Calculated properties

Calculations on Ni2Pt3 (211) (P4/m, No. 83) with r2SCAN meta-GGA yield a vacuum work function of 5.16 eV.